First-principles data

C6O3N6 (P6_3/m, #176) by r²SCAN + SOC => spin-splitting energy ΔE (VB) 0.00 meV, spin-splitting parameter α of the valence band 0.00 eV Å, conduction-band spin splitting 0.00 meV, conduction band spin splitting parameter α_c 0.00 eV Å
NiP2O7 (P-1) by r²SCAN + SOC => spin-splitting energy ΔE (VB) 0.00 meV, spin-splitting parameter α of the valence band 0.00 eV Å, conduction-band spin splitting 0.00 meV, conduction band spin splitting parameter α_c 0.00 eV Å
PbBiVO5 (C2/m, #12) by r²SCAN + SOC => spin-splitting energy ΔE (VB) 0.00 meV, spin-splitting parameter α of the valence band 0.00 eV Å, conduction-band spin splitting 0.00 meV, conduction band spin splitting parameter α_c 0.00 eV Å
CaIn2As2 (P6_3/mmc, #194) by r²SCAN + SOC => spin-splitting energy ΔE (VB) 0.00 meV, spin-splitting parameter α of the valence band 0.00 eV Å, conduction-band spin splitting 0.00 meV, conduction band spin splitting parameter α_c 0.00 eV Å
silicon(IV) selenide (SiSe2) (P-4m2, #115) by r²SCAN + SOC => spin-splitting energy ΔE (VB) 0.00 meV, spin-splitting parameter α of the valence band 0.09 eV Å, conduction-band spin splitting 0.00 meV
YAgS2 (P2/m) by r²SCAN + SOC => spin-splitting energy ΔE (VB) 0.00 meV, spin-splitting parameter α of the valence band 0.00 eV Å, conduction-band spin splitting 0.00 meV, conduction band spin splitting parameter α_c 0.00 eV Å
C33H20 (I-4, #82) by r²SCAN + SOC => spin-splitting energy ΔE (VB) 0.00 meV, conduction-band spin splitting 0.00 meV
BaYCuSe3 (P21/m) by r²SCAN + SOC => spin-splitting energy ΔE (VB) 0.00 meV, spin-splitting parameter α of the valence band 0.00 eV Å, conduction-band spin splitting 0.00 meV, conduction band spin splitting parameter α_c 0.00 eV Å
3R-copper scandium oxide by r²SCAN + SOC => spin-splitting energy ΔE (VB) 0.00 meV, spin-splitting parameter α of the valence band 0.00 eV Å, conduction-band spin splitting 0.00 meV, conduction band spin splitting parameter α_c 0.00 eV Å
Al2P2Se6 (R3) by r²SCAN + SOC => spin-splitting energy ΔE (VB) 52 meV, conduction-band spin splitting 0.00 meV, conduction band spin splitting parameter α_c 0.18 eV Å
LiSrInO3 (P2_1/m, #11) by r²SCAN + SOC => spin-splitting energy ΔE (VB) 0.00 meV, spin-splitting parameter α of the valence band 0.00 eV Å, conduction-band spin splitting 0.00 meV, conduction band spin splitting parameter α_c 0.00 eV Å
BaB4O6F2 (P2_1/c, #14) by r²SCAN + SOC => spin-splitting energy ΔE (VB) 0.00 meV, spin-splitting parameter α of the valence band 0.00 eV Å, conduction-band spin splitting 0.00 meV, conduction band spin splitting parameter α_c 0.00 eV Å
In12Ga4Ir2O15 (Pnn2) by r²SCAN + SOC => spin-splitting energy ΔE (VB) 6 meV, spin-splitting parameter α of the valence band 0.09 eV Å, conduction-band spin splitting 0.00 meV, conduction band spin splitting parameter α_c 0.07 eV Å
Cs2TlIrBr6 (Fm-3m, #225) by r²SCAN + SOC => spin-splitting energy ΔE (VB) 0.00 meV, spin-splitting parameter α of the valence band 0.00 eV Å, conduction-band spin splitting 0.00 meV, conduction band spin splitting parameter α_c 0.00 eV Å
zircon-type thorium(IV) silicate by r²SCAN + SOC => spin-splitting energy ΔE (VB) 0.00 meV, spin-splitting parameter α of the valence band 0.00 eV Å, conduction-band spin splitting 0.00 meV, conduction band spin splitting parameter α_c 0.00 eV Å
Na10O3Cl4 (I4/mmm) by r²SCAN + SOC => spin-splitting energy ΔE (VB) 0.00 meV, spin-splitting parameter α of the valence band 0.00 eV Å, conduction-band spin splitting 0.00 meV, conduction band spin splitting parameter α_c 0.00 eV Å
Rb2TlAsF6 (R3, #146) by r²SCAN + SOC => spin-splitting energy ΔE (VB) 5 meV, spin-splitting parameter α of the valence band 0.14 eV Å, conduction-band spin splitting 33 meV, conduction band spin splitting parameter α_c 0.36 eV Å
AlPSe4 (C2/c) by r²SCAN + SOC => spin-splitting energy ΔE (VB) 0.00 meV, spin-splitting parameter α of the valence band 0.00 eV Å, conduction-band spin splitting 0.00 meV, conduction band spin splitting parameter α_c 0.00 eV Å
C8H8ClNO6 (P-1, #2) by r²SCAN + SOC => spin-splitting energy ΔE (VB) 0.00 meV, spin-splitting parameter α of the valence band 0.00 eV Å, conduction-band spin splitting 0.00 meV, conduction band spin splitting parameter α_c 0.00 eV Å
C12H8BrCuN2 (P-1) by r²SCAN + SOC => spin-splitting energy ΔE (VB) 0.00 meV, spin-splitting parameter α of the valence band 0.00 eV Å, conduction-band spin splitting 0.00 meV, conduction band spin splitting parameter α_c 0.00 eV Å
Cs3La2YTe6 (C2/m, #12) by r²SCAN + SOC => spin-splitting energy ΔE (VB) 0.00 meV, spin-splitting parameter α of the valence band 0.00 eV Å, conduction-band spin splitting 0.00 meV, conduction band spin splitting parameter α_c 0.00 eV Å
(C10H10N2I)(PF6) (C2/m, #12) by r²SCAN + SOC => spin-splitting energy ΔE (VB) 0.00 meV, spin-splitting parameter α of the valence band 0.00 eV Å, conduction-band spin splitting 0.00 meV, conduction band spin splitting parameter α_c 0.00 eV Å
K2ZrW3O12 (R-3m, #166) by r²SCAN + SOC => spin-splitting energy ΔE (VB) 0.00 meV, spin-splitting parameter α of the valence band 0.00 eV Å, conduction-band spin splitting 0.00 meV, conduction band spin splitting parameter α_c 0.00 eV Å
Fr5ClF4 (C2/m, #12) by r²SCAN + SOC => spin-splitting energy ΔE (VB) 0.00 meV, spin-splitting parameter α of the valence band 0.00 eV Å, conduction-band spin splitting 0.00 meV, conduction band spin splitting parameter α_c 0.00 eV Å
CaSF (Cmce, #64) by r²SCAN + SOC => spin-splitting energy ΔE (VB) 0.00 meV, spin-splitting parameter α of the valence band 0.00 eV Å, conduction-band spin splitting 0.00 meV, conduction band spin splitting parameter α_c 0.00 eV Å
CsLuMgSe3 (Cmcm, #63) by r²SCAN + SOC => spin-splitting energy ΔE (VB) 0.00 meV, spin-splitting parameter α of the valence band 0.00 eV Å, conduction-band spin splitting 0.00 meV, conduction band spin splitting parameter α_c 0.00 eV Å
Ba4LuSbO8 (Cmmm, #65) by r²SCAN + SOC => spin-splitting energy ΔE (VB) 0.00 meV, spin-splitting parameter α of the valence band 0.00 eV Å, conduction-band spin splitting 0.00 meV, conduction band spin splitting parameter α_c 0.00 eV Å
BaLaAs2Se6 (P21/c) by r²SCAN + SOC => spin-splitting energy ΔE (VB) 0.00 meV, spin-splitting parameter α of the valence band 0.00 eV Å, conduction-band spin splitting 0.00 meV, conduction band spin splitting parameter α_c 0.00 eV Å
nitromagnesite (Mg(NO3)2·6H2O) by r²SCAN + SOC => spin-splitting energy ΔE (VB) 0.00 meV, spin-splitting parameter α of the valence band 0.00 eV Å, conduction-band spin splitting 0.00 meV, conduction band spin splitting parameter α_c 0.00 eV Å
SrPbSiO4 (P2_12_12_1, #19) by r²SCAN + SOC => spin-splitting energy ΔE (VB) 1 meV, conduction-band spin splitting 64 meV
TlHg6Se4Br5 (I4/m) by r²SCAN + SOC => spin-splitting energy ΔE (VB) 0.00 meV, spin-splitting parameter α of the valence band 0.00 eV Å, conduction-band spin splitting 0.00 meV, conduction band spin splitting parameter α_c 0.00 eV Å
LaTa7O19 (P-6c2) by r²SCAN + SOC => spin-splitting energy ΔE (VB) 0.00 meV, conduction-band spin splitting 160 meV